| Formula | Symmetry | Case | Method | Remark | Magnetic moment per atom [Bohr magnetons per atom] |
|---|---|---|---|---|---|
| FePd4Zn | P4/mmm | +2.4% shear strain between [110] and [001] | PBEsol | not the ground state | 0.0 |